[DFT (r2SCAN)] amorphous In-Ga-Zn oxide (In:Ga:Zn = 10:1:1), In atom (bonded to 5 O; 2.54 Å from the defect) at interstitial H (charge +1; as a hydroxyl; nearest metals In at 2.5 Å, In at 2.7 Å, Ga at 2.7 Å, In at 2.8 Å and In at 2.9 Å) (remark: such values missed their lab check, which had only other elements; a learned potential made the glass; includes a lasting rearrangement of the glass): ¹¹⁵In quadrupolar coupling constant C_Q = 264 MHz, EFG tensor asymmetry = 0.38
[HSE06 + Boltzmann transport with a constant relaxation time] hexagonal AlNiHf (No. 189), r2SCAN-optimized geometry (remark: the same calculation in r2SCAN missed its lab check on Hall coefficients for a constant mean free path; so anisotropic that a polycrystal's value can lie far from the mean): 295 K ordinary Hall coeff. (low field, B along a, − for electrons, + for holes) = -0.146 ×10⁻¹⁰ m³/C, ordinary Hall resistivity per unit field ρH/B at 295 K for weak B along c (negative for electron-like conduction) = 53.7 ×10⁻¹⁰ m³/C, ordinary RH at 295 K (low-field limit, directional average, negative if electron-like) = 17.8 ×10⁻¹⁰ m³/C
[r2SCAN ΔSCF on r2SCAN+rVV10 geometries] hydroxylated monoclinic HfO2(-111), with 2.3 terminal OH and 2.3 bridging OH per nm², C atom (bonded to O and Ru; one of 3 alike) of intact adsorbed tricarbonyl(2,3-dimethylbutadiene)ruthenium, coverage 0.76 per nm² (remark: not checked against measurements; less sure, as electrons probably drifted into a level that the hole pulls down): core-level C 1s binding-energy shift (relative to C bonded to O and Ru in gaseous Ru(dmbd)(CO)3) = -0.02 eV, final-state (screening) part of the C 1s shift (relative to C bonded to O and Ru in gaseous Ru(dmbd)(CO)3) = -1.19 eV
[r2SCAN+rVV10] adsorbed NbF5 on hydroxylated alpha-Al2O3(0001), 15.3 bridging OH/nm², adsorbed without dissociation, 0.73/nm² (remark: a bond of the surface opens): net atoms-in-molecules (Bader) charge on the adsorbate = -0.19 e, adsorption-induced vacuum level shift = 1.08 eV